- clean (100)-oriented MgO surface, surface Mg atom (bonded to 5 O; 2.2 Å below the adsorbate-free surface's top heavy atom) beside intact adsorbed TaCl5, coverage 0.71 per nm²: r2SCAN on r2SCAN+rVV10 geometries (remark: a bond of the surface opens) Bader effective charge of magnesium in the ground state 1.66 e, Bader charge of Mg with the core hole (hole charge included) 2.25 e
- moly disilicide (MoSi2) (space group I4/mmm, No. 139), Mg_i migration: r2SCAN meta-GGA QTAIM (Bader) net atomic charge of Mg at the saddle point 1.49 e, local magnetic moment on Mg in the transition state 0 Bohr magnetons, relaxation volume at the saddle point 23.8 Å^3, shortest Mg-Si interatomic distance at the saddle point 2.23 Å, shortest Mg-Mo interatomic distance at the saddle point 2.54 Å
- zinc-blende gallium monoarsenide, Mg-O pair (Mg_Ga–O_As), charge -2, atom: Mg with 1 O at 1.99 Å, 3 As at 2.69 to 2.74 Å and 1 Ga at 2.87 Å, part of the defect: r2SCAN meta-GGA ground-state partial charge on magnesium from Bader analysis 1.59 e
- Mo2N (space group I41/amd), Mg on Mo's site: r2SCAN meta-GGA Mg Bader charge 1.65 e, μ(Mg) 0 Bohr magnetons, defect relaxation volume 2.1 Å^3, shortest Mg-N interatomic distance 2.09 Å
- alpha-aluminium oxide (space group R-3c, No. 167), Ga-Mg pair (Ga_Al–Mg_Al), charge -1, atom: Mg with 6 O at 1.94 to 2.09 Å, part of the defect: r2SCAN meta-GGA ground-state partial charge on magnesium from Bader analysis 1.67 e
- alpha-quartz SiO2 (space group P3221), B on Si's site next to Mg on Si's site, charge -1, atom: Mg with 4 O at 1.83 to 2.03 Å, part of the defect: r2SCAN meta-GGA ground-state partial charge on magnesium from Bader analysis 1.67 e